compound	system	theory	remark	¹⁷O QCC (C_Q) [MHz]	electric field gradient asymmetry parameter
a-InGaZnO (In:Ga:Zn = 10:1:1)	O atom (bonded to 2 In and 2 Zn; 3.27 Å from the defect) at interstitial H (charge -1; as H on metal; nearest metals In at 1.7 Å, In at 2.2 Å, Zn at 2.3 Å, Zn at 3.4 Å and In at 3.5 Å)	DFT-r2SCAN	such values missed their lab check; a learned potential made the glass; usually not the lowest form at this charge; includes a lasting rearrangement of the glass	-1.55	0.19